First-principles data

Compound & Space group & System & Functional & Remark & Result \\
\hline
ScLaBiFeO6 & R3 & neutral O vacancy (4-fold site), 30-atom cell, from the pure elements & DFT (PBEsol) & not the ground state & defect formation enthalpy ΔH$_f$ 4.08 eV \\
Ba2Ca5 & C2/m & - & PET-OMat-S (machine-learned potential) & - & enthalpy of formation 0.03 eV per atom \\